{"formula": "5.9 HF nm⁻² on initially bare Si(111) with the (2×2) adatom–rest-atom reconstruction", "case": "reaction HF(g) → HF(surface, split or whole), 1.53 nm² cell", "xc": "HSE06//r²SCAN+rVV10", "remark": "r2SCAN+rVV10 missed its lab check on metals; a rebuilt layer, which a real surface needn't reach", "avg. reaction energy, zero to current coverage [eV]": -2.65, "average reaction energy from 3.9 per nm² to this coverage [eV]": -2.41}
{"formula": "theta-Al2O3", "case": "Hf–N defect pair (Hf_Al–N_O), charge -1, spin 1/2, on the Al site with 6 O at a mean 1.93 Å and the O site with 4 Al at a mean 1.93 Å, about Cs symmetry, nucleus: Al with 6 O at 1.83 to 2.02 Å, 4.44 Å from the atom with the most spin", "xc": "r²SCAN on HSE06 geometries", "e²qQ/h of ²⁷Al [MHz]": -4.94, "spin-up minus spin-down electron count in the atom's Voronoi cell [electrons]": 0.009}
{"formula": "bare Co(0001)", "case": "ordered monolayer of the phosphonic acid C18H39O3P (R-PO(OH)2 → RPO3* + H2, R = octadecyl), 3.17 molecules per nm², 1 per cell", "xc": "r²SCAN+rVV10 on rev-vdW-DF2 geometries", "remark": "this kind of calculation missed its lab check; such changes were mostly too negative", "ΔΦ [eV]": -1.52}
{"formula": "gaseous Pt(C2Me2)(CO)2", "case": "name: (2-butyne)dicarbonylplatinum", "xc": "binary-encounter-Bethe (BEB) theory on G0W0 levels//ωB97X-D3(BJ)", "remark": "not checked against measurements", "electron collisional ionisation rate coefficient in a Maxwellian plasma with kT_e = 2 eV [m³/s]": 8.7e-16, "electron collisional ionisation rate coefficient in a Maxwellian plasma with kT_e = 3 eV [m³/s]": 6e-15, "electron collisional ionisation rate coefficient in a Maxwellian plasma with kT_e = 5 eV [m³/s]": 3.4e-14, "electron collisional ionisation rate coefficient in a Maxwellian plasma with kT_e = 10 eV [m³/s]": 1.7e-13}
{"formula": "pristine m-HfO2(-111) surface", "case": "band of the antisymmetric Hf-O stretch of O bonded to three Hf (mixed with the antisymmetric Hf-O stretch of O bonded to two Hf; skeletal bend at Hf bonded to seven O; one mode per cell) at the reacting site after the step HfCl3* → HfCl2* + Cl* (earlier: HfCl4 dissociates at its bond to Cl), 1.3 nm² cell", "xc": "DFT-PBEsol", "remark": "such values missed their lab check in r2SCAN+rVV10; the product may have lower forms; less sure, as it couples to atoms that were held", "ω_harm [cm⁻¹]": 627}
{"formula": "diffusion of the pair of substitutional Pd and a vacancy on Al sites in bulk L12 Al3Sc", "xc": "DFT (r2SCAN)", "remark": "not checked against measurements", "Em [eV]": 1.36}
{"formula": "amorphous In-Ga oxide (In:Ga = 1:2)", "case": "O atom (bonded to 1 In and 2 Ga; 3.65 Å from the defect) at an O vacancy (charge +2; the missing O was bonded to 1 In and 2 Ga; nearest metals Ga at 1.8 Å, In at 2.1 Å, Ga at 2.6 Å, Ga at 3.2 Å and In at 3.3 Å)", "xc": "HSE06 on r²SCAN geometries", "remark": "such values missed their lab check; a learned potential made the glass; includes a lasting rearrangement of the glass", "C_Q(¹⁷O) [MHz]": 5.31}
{"formula": "HfSiO4", "sg": "I41/amd", "case": "Ti on Hf's site next to a vacancy of Hf, charge -1, spin 1/2, about C1 symmetry, nucleus: Hf with 8 O at 1.97 to 2.36 Å, 2.36 Å from the atom with the most spin", "xc": "hybrid DFT (HSE06)", "remark": "this charge is never the stable one; the isotropic part lacks core polarization", "¹⁷⁷Hf isotropic hyperfine parameter a_iso [MHz]": -12.7, "axial part (A∥ − A_iso)/2 of the ¹⁷⁷Hf hyperfine tensor [MHz]": -0.43}
{"formula": "cuprite (Cu2O)", "case": "Cl–N defect pair (Cl_O–N_O), charge 0, atom: Cl with 4 Cu at 2.14 to 2.80 Å, part of the defect", "xc": "DFT (r2SCAN)", "ground-state Bader charge of Cl [e]": -0.54}
{"formula": "bare Au(111)", "case": "ordered monolayer of the thiol C6H5F9S (R-SH → RS* + ½ H2, R = 1H,1H,2H,2H-perfluorohexyl)", "xc": "r²SCAN+rVV10 on rev-vdW-DF2 geometries", "remark": "not checked against measurements; without the metal adatoms that real thiolates bind; without the herringbone reconstruction; a small difference, which magnifies errors", "incremental reaction energy per added molecule (2.29 → 2.75 nm⁻², negative if exothermic) [eV]": -0.8, "incremental reaction energy per added molecule (2.75 → 3.43 nm⁻², negative if exothermic) [eV]": -1.1}
{"formula": "reaction Ni(iPr-dad)2(g) + 38 O3(g) → Ni(s) + 12 CO2(g) + 4 HCN(g) + 38 O2(g) + 14 H2O(g)", "case": "iPr-dad: 1,4-diisopropyl-1,4-diazabutadiene", "xc": "ωB97M-V with measured sublimation enthalpies", "remark": "this method missed its lab check", "enthalpy of reaction at 298 K [eV]": -148.66}
{"formula": "Al(CH3CH(CH2)CH3)2(ad) + RuCl2(CO)3(ad) → Al(CH3CH(CH2)CH3)2Cl(ad) + RuCl(CO)3(ad) on RuAl(110) (Al/Ru-terminated)", "xc": "harmonic transition-state theory on RPBE//rev-vdW-DF2", "remark": "the saddle has no imaginary mode on a rigid slab", "log10 of the forward rate constant in s⁻¹ at 200 °C, per site at unit coverages": 8.3, "log10 of the forward rate constant in s⁻¹ at 300 °C, per site at unit coverages": 9.0, "log10 of the forward rate constant in s⁻¹ at 400 °C, per site at unit coverages": 9.5, "log₁₀(k_−1/s⁻¹), reverse step, per site with θ = 1 for each reacting adsorbate, T = 300 °C": 5.4}
{"formula": "As-site-doped GaAs (F-43m) with 3.4×10²⁰ Sb atoms per cm³ (1.56% of that sublattice)", "case": "periodic array of neutral dopants, at the undoped r2SCAN lattice, no spin-orbit coupling", "xc": "TASK on r²SCAN geometries", "remark": "not checked against measurements", "root-mean-square matrix element for electron scattering by dopants, multiplied by the cell volume, at wavevector transfer 0.96 Å⁻¹ and 0.43 eV from the band edge [eV Å³]": 51}
{"formula": "one Pb atom on suspended single-layer 1H-MoSe2 with two vertically aligned Se vacancies, one per face", "case": "where it lands", "xc": "r²SCAN+rVV10", "Bader partial charge of lead [e]": 0.52, "Hirshfeld spin population of Pb, N↑ − N↓ [μ_B]": 0.00, "total spin magnetic moment [μ_B]": 0.0, "shortest Pb–Mo distance d_min [Å]": 3.02}
{"formula": "vapor-phase ligand metathesis of HfCl4 with SiF4 giving HfCl3F and SiClF3", "xc": "transition-state theory with Eckart tunneling on CCSD(T)//ωB97X-D3(BJ)", "remark": "not checked against measurements; part of the path wasn't followed, so the barrier may be higher; its basis overbinds saddles with such heavy atoms, so the barrier is probably too low", "log10 of the bimolecular rate constant in cm³/(molecule·s) at 100 °C (high-pressure limit)": -24.9, "log10 of the bimolecular rate constant in cm³/(molecule·s) at 200 °C (high-pressure limit)": -22.6, "log10 of the bimolecular rate constant in cm³/(molecule·s) at 300 °C (high-pressure limit)": -21.0, "log10 of the bimolecular rate constant in cm³/(molecule·s) at 400 °C (high-pressure limit)": -19.9}
{"formula": "In-Ga-Zn oxide (amorphous, 4:1:1 metal atomic ratio)", "case": "In atom (bonded to 6 O at 2.07 to 2.61 Å), defect-free, quenched sample 6", "xc": "HSE06 on r²SCAN geometries", "remark": "such values missed their lab check, which had only other elements; a learned potential made the glass", "C_Q (e²qQ/h) of ¹¹⁵In [MHz]": -378}
{"formula": "Si(NH2)F2-N(SiH3)2 cluster model of silicon nitride at the third transition state of NH3-mediated Si–N bond hydrolysis in water", "case": "3 further explicit waters, etchant at 1 mol/L, associative path; at this point: H transfer", "xc": "B3LYP-D4/C-PCM", "length of the Si–N bond to the leaving group [Å]": 1.755, "imag. freq. (abs. value) [cm⁻¹]": 1066}
{"formula": "the reaction Rh(EtCp)(cod)* + O* → Rh(cyclo[CH2CH2CHCHCH2CHCHCH])(EtCp)* + OH* on Rh(111)", "case": "cod: 1,5-cyclooctadiene", "xc": "harmonic transition-state theory on r²SCAN+rVV10//rev-vdW-DF2", "remark": "the same calculation in rev-vdW-DF2 missed its lab check on barriers; an adsorbate's ring lies on the surface, and has nearly left its metal; the slab's lower magnetic state isn't used", "log₁₀(k_−1/s⁻¹), reverse step, per site with θ = 1 for each reacting adsorbate, T = 300 °C": -13.6}
{"formula": "GaN", "case": "Mn–F defect pair (Mn_Ga–F_i), charge +2, spin 1/2, about Cs symmetry, nucleus: Mn with 4 N at 1.56 to 1.90 Å, part of the defect and with the most spin", "xc": "r²SCAN on HSE06 geometries", "remark": "may be spin-contaminated", "spin-up minus spin-down electron count in the atom's Voronoi cell [electrons]": 1.323}
{"formula": "NbOFCl monolayer, NbOI2 structure type, alternately Cl- and F-bridged, dimerized across Cl", "case": "in a form with the cell's two metals shifted opposite ways, on its own relaxed lattice", "xc": "DFT (LDA)", "remark": "not checked against measurements; it has no polar well", "energy change on going from the polar form to this one [meV per 8-atom cell]": -5.82}
{"formula": "the reaction Ir(MeCp)(chd)* → Ir(chd)* + (MeCp)* on Ir(211) precovered with 7.7 NH per nm²", "case": "1.82 nm² cell, chd: 1,3-cyclohexadiene", "xc": "rev-vdW-DF2", "remark": "the barrier may be far too high, as the path may not begin at the reactant's lowest pose", "r(Ir···C) of the scissile bond in the transition structure [Å]": 2.46, "rigid-slab imaginary frequency at the first-order saddle point, given as a positive number [cm⁻¹]": 89, "q_Bader(ads) at the TS [e]": -0.13, "ZPE correction to the forward barrier [eV]": -0.02}
{"formula": "4H-SiC", "case": "Ca atom occupying a C lattice site, 4H polytype, hexagonal (h) C site, charge +2, Ca relaxed off the site, no free-carrier scattering, 1e20 defects/cm³, 300 K, relaxation-time approximation", "xc": "r²SCAN + T-matrix and Boltzmann transport", "remark": "this method missed its lab check on dopants that give free carriers; the defect's scattering is probably a little low; may not be converged in the phonon mesh; rough, as its electronic state depends on the k-points", "frequency at which the cumulative κL reaches 50% of its total [THz]": 2.1, "phonon MFP Λ at κ_cum/κL = 50% [nm]": 2000}
{"formula": "N solute at the Σ17 (530)[001] symmetrical tilt GB in bcc W", "case": "most stable site, one solute atom per 0.88 nm²", "xc": "DFT (r2SCAN)", "shortest N-W distance from the solute [Å]": 2.02, "Bader charge on the N solute atom [e]": -1.62, "atomic volume of the N solute (Voronoi) [Å³]": 10.4}
{"formula": "CdI2-type HfS2", "case": "Pt interstitial", "xc": "r²SCAN+rVV10 with HSE06 band edges", "remark": "a lower state may be missing; spin-orbit coupling matters here, and is left out; less sure for a partly filled d or f shell", "transition level ε(2+/0) measured from the VBM [eV]": 0.66, "transition level ε(2+/0) measured down from the CBM [eV]": 1.20}
{"formula": "amorphous Ga-Zn mixed oxide with a molar Ga-to-Zn ratio of 2:1", "case": "Zn atom (bonded to 4 O; 2.73 Å from the defect) at interstitial H (charge -1; as a hydroxyl; nearest metals Ga at 2.4 Å, Zn at 2.5 Å, Zn at 2.7 Å, Ga at 3.2 Å and Ga at 3.2 Å)", "xc": "DFT (r2SCAN)", "remark": "not checked against measurements; a learned potential made the glass; metals trap two of the electrons; without the cell's charged background, about 0.2 eV higher per unit of positive charge; with the core hole its sign may differ", "initial-state zinc 1s core-electron binding energy minus its mean value in the film without defects [eV]": -0.27, "Zn 1s binding energy shift in the initial-state approximation, relative to the same atom without the defect [eV]": -0.58}
{"formula": "α-cristobalite SiO2(101) with 4.9 single silanols per nm²", "case": "band of the antisymmetric Hf-N stretch of N bonded to two C and Hf (mixed with the rock of CH3 bonded to N; symmetric N-C stretch of CH3 bonded to N; one mode per cell) at the reacting site after the step La-O-H* + Hf(NMe2)4 → La-O-Hf(NMe2)3* + HNMe2 (earlier: LaCp3 binds at O-H and loses Cp as CpH, then H2O replaces the grafted group's Cp with OH, releasing CpH (twice)), 1.6 nm² cell", "xc": "r²SCAN+rVV10", "remark": "other bonds also changed, which the equation doesn't show; the product may have lower forms", "average length of the bonds undergoing the stretching vibration [Å]": 2.034, "Cartesian interatomic force constant along the bond [eV/Å²]": 18.7, "participation of the named motion in the band [%]": 47}
{"formula": "a single Ru adatom on monolayer 1T-PtS2", "xc": "rev-vdW-DF2", "remark": "the same calculation in r2SCAN+rVV10 missed its lab check on barriers; the adatom is metastable, as it's lower once it enters or rearranges the surface; it may sink or react before it hops; assumes that the spin changes freely along the path; functionals disagree on its spin", "hopping barrier along the easiest diffusion direction [eV]": 0.800}
{"formula": "bare Ge(100) surface with buckled (asymmetric) dimers ordered p(2×2)", "case": "reaction SiH2(NEt2)2 → SiH2(NEt2)* + NEt2* (dissociative adsorption), 1.28 nm² cell", "xc": "HSE06-D3(BJ)//r²SCAN+rVV10", "remark": "not checked against measurements", "adsorption energy before reaction, E(adsorbed) − E(separated) [eV]": -1.57, "reaction energy from separated reactants to product [eV]": -1.44, "energy change from the separated reactants to the product, at the best site located [eV]": -1.72}
{"formula": "TiB2", "sg": "P6/mmm", "case": "cleavage on the (10-11) plane, AlB2-type structure, cut between atomic planes 1.36 Å apart, with B outermost on both sides", "xc": "DFT (r2SCAN)", "traction at a rigid opening displacement of 1.05 Å [GPa]": 39.5, "traction at a rigid opening displacement of 1.4 Å [GPa]": 23.6, "traction at a rigid opening displacement of 1.9 Å [GPa]": 7.76, "traction at a rigid opening displacement of 2.6 Å [GPa]": 2.12, "traction at a rigid opening displacement of 3.6 Å [GPa]": 0.47}
{"formula": "substrate-free 1L-GaSe with one adsorbed Pt atom", "xc": "hybrid DFT (HSE06)", "remark": "the same atoms are lower as another defect; not checked against measurements", "binding energy of the free neutral atom to the sheet (positive if bound) [eV]": 3.22}
{"formula": "α-quartz GeO2", "case": "Zr interstitial migration, path: the lowest for long-range travel along one line, charge +4", "xc": "DFT-PBEsol", "remark": "a rival form or path lies close; not checked against measurements", "migration volume (positive if pressure raises the barrier) [Å³]": 2.9, "∂Em/∂ε_biax in the (001) plane, tensile strain positive [meV/%]": -43, "minimum strain derivative of the migration barrier over orientations, uniaxial stress along [100] (tensile strain positive) [meV/%]": -54, "max. dE_m/dε over orientations (uniaxial stress ∥ [100], tensile ε > 0) [meV/%]": 22}
{"formula": "Ni(CH3N(CH2)CH2CH2N(CH3)CH3)Cl2 adsorbed on Al-terminated Ni2Al3(10-11)", "xc": "optB88-vdW//rev-vdW-DF2", "remark": "the same calculation in rev-vdW-DF2 missed its lab check", "E_form (ref. Ni(s), CH4(g), NH3(g), HCl(g), H2(g)) [eV]": -0.01}